Compound & Symmetry & Case & Method & Result & observed \\
\hline
Nd4Ga2O9 & P2_1/c & - & r²SCAN & density ρ 6.10 g/cm3; energy above the convex hull of competing phases 14 meV/atom & - \\
HfZr3 & P63/mmc & - & r²SCAN & density ρ 8.10 g/cm3; energy above the convex hull of competing phases 34 meV/atom; atomization energy per atom 5.85 eV atom⁻¹; Fermi-level density of states 0.70 per eV per atom & - \\
t-HfO2 & - & - & r²SCAN & density ρ 10.50 g/cm3; atomization energy per atom 7.77 eV atom⁻¹ & HfO2 (monoclinic, P21/c): cohesive energy = 7.6959 eV per atom (0 K); HfO2 (phase not stated): density = 10.2 g/cm³ \\
PtGa & P6_3/mmc & - & GGA-PBEsol & density ρ 13.19 g/cm3; energy above the convex hull of competing phases 26 meV/atom; Fermi-level density of states 0.24 per eV per atom & - \\
La2MgRu2 & P4/mbm & - & r²SCAN & density ρ 7.18 g/cm3; energy above the convex hull of competing phases 145 meV/atom; atomization energy per atom 4.53 eV atom⁻¹; Fermi-level density of states 0.72 per eV per atom & - \\
Mn4N3 & I4/mmm & - & r²SCAN & density ρ 6.14 g/cm3; energy above the convex hull of competing phases 27 meV/atom; atomization energy per atom 4.46 eV atom⁻¹; Fermi-level density of states 0.34 per eV per atom & - \\
YCl & R-3m & - & r2SCAN+rVV10 & density ρ 3.73 g/cm3; energy above the convex hull of competing phases 42 meV/atom; atomization energy per atom 4.64 eV atom⁻¹; Fermi-level density of states 0.57 per eV per atom & - \\
Hf2TcRu & Fm-3m & no spin & r²SCAN & density ρ 13.62 g/cm3; atomization energy per atom 7.02 eV atom⁻¹; Fermi-level density of states 0.537 per eV per atom & - \\
Ba16Co15SbO48 & P-1 & - & r2SCAN+U & density ρ 6.11 g/cm3; energy above the convex hull of competing phases 10 meV/atom & - \\
TlAsSe2 & P2_1/c & - & r²SCAN & density ρ 6.25 g/cm3; energy above the convex hull of competing phases 8 meV/atom; atomization energy per atom 2.79 eV atom⁻¹ & - \\
ZrNBr & Pmmn & - & r2SCAN+rVV10 & density ρ 4.76 g/cm3; energy above the convex hull of competing phases 42 meV/atom; atomization energy per atom 5.97 eV atom⁻¹ & - \\
Tl2CaSe2 & R-3m & - & r2SCAN+rVV10 & density ρ 6.80 g/cm3; energy above the convex hull of competing phases 19 meV/atom; atomization energy per atom 3.63 eV atom⁻¹ & - \\
rutile GeO2 & P4_2/mnm & - & r2SCAN+rVV10 & density ρ 6.26 g/cm3; energy above the convex hull of competing phases -526 meV/atom; atomization energy per atom 5.16 eV atom⁻¹ & density = 6.239 g/cm³ (tetragonal, 298 K), cohesive energy = 340.9 kcal/mol (rutile) \\
DyRhGa5 & P4/mmm & - & r²SCAN & density ρ 8.17 g/cm3; energy above the convex hull of competing phases 11 meV/atom; Fermi-level density of states 0.25 per eV per atom & - \\
Cu2SeCl & I-42d & - & HSE06+D3 & density ρ 5.07 g/cm3; energy above the convex hull of competing phases 116 meV/atom & - \\
Ag3AsSe4 & Pmn2_1 & - & r2SCAN+rVV10 & density ρ 6.02 g/cm3; energy above the convex hull of competing phases 39 meV/atom; atomization energy per atom 3.00 eV atom⁻¹ & - \\
GdBrF2 & P2_1/m & - & r²SCAN & density ρ 6.43 g/cm3; energy above the convex hull of competing phases 24 meV/atom; atomization energy per atom 5.41 eV atom⁻¹ & - \\
Co10Ge3O16 & R-3m & - & r²SCAN & density ρ 6.02 g/cm3; energy above the convex hull of competing phases 37 meV/atom; atomization energy per atom 4.95 eV atom⁻¹ & - \\
Zr35N40S & P1 & nonmagnetic calculation & r²SCAN & density ρ 6.56 g/cm3; atomization energy per atom 7.00 eV atom⁻¹; Fermi-level density of states 0.216 per eV per atom & - \\
BeZnGe2As4 & I-42m & - & r²SCAN & density ρ 5.12 g/cm3; energy above the convex hull of competing phases 15 meV/atom; atomization energy per atom 3.29 eV atom⁻¹ & - \\
La2Zn17 & R-3m & - & r²SCAN & density ρ 7.44 g/cm3; energy above the convex hull of competing phases -3 meV/atom; atomization energy per atom 2.02 eV atom⁻¹; Fermi-level density of states 0.21 per eV per atom & - \\
Pd5Si2 & C2/c & - & r²SCAN & density ρ 9.49 g/cm3; energy above the convex hull of competing phases 40 meV/atom; atomization energy per atom 4.86 eV atom⁻¹; Fermi-level density of states 0.31 per eV per atom & - \\
LiCoGe & P4/nmm & - & r²SCAN & density ρ 5.25 g/cm3; atomization energy per atom 3.62 eV atom⁻¹; Fermi-level density of states 0.277 per eV per atom & - \\
ErCuW2O8 & P2/c & - & r²SCAN & density ρ 8.37 g/cm3; energy above the convex hull of competing phases 8 meV/atom & - \\
In2SbHSe2 & P2_1/m & nonmagnetic calculation & r2SCAN+rVV10 & density ρ 5.12 g/cm3; atomization energy per atom 2.98 eV atom⁻¹ & - \\
Cs2ZrGe3O9 & P6_3/m & - & r²SCAN & density ρ 4.73 g/cm3; energy above the convex hull of competing phases -26 meV/atom; atomization energy per atom 5.28 eV atom⁻¹ & - \\
Ba6AgO2 & R-3 & - & r2SCAN+rVV10 & density ρ 4.67 g/cm3; energy above the convex hull of competing phases 171 meV/atom; atomization energy per atom 3.61 eV atom⁻¹; Fermi-level density of states 0.76 per eV per atom & - \\
Cu2AlBS4 & I-4 & - & r²SCAN & density ρ 3.77 g/cm3; energy above the convex hull of competing phases 12 meV/atom; atomization energy per atom 4.37 eV atom⁻¹ & - \\
scheelite-type BaMoO4 & I41/a & - & r2SCAN+rVV10 & density ρ 4.99 g/cm3; energy above the convex hull of competing phases -90 meV/atom; atomization energy per atom 6.04 eV atom⁻¹ & density = 4.975 g/cm³ (298 K) \\
La2Au12Ga7 & P-6 & - & r²SCAN & density ρ 13.00 g/cm3; energy above the convex hull of competing phases 17 meV/atom; atomization energy per atom 3.71 eV atom⁻¹; Fermi-level density of states 0.42 per eV per atom & - \\
CsCl-type NdTl & - & nonmagnetic calculation & r²SCAN & density ρ 9.86 g/cm3; Fermi-level density of states 0.613 per eV per atom & - \\
Ti3GaC4 & Pm-3m & - & r²SCAN & density ρ 5.29 g/cm3; energy above the convex hull of competing phases 421 meV/atom; atomization energy per atom 6.23 eV atom⁻¹; Fermi-level density of states 0.26 per eV per atom & - \\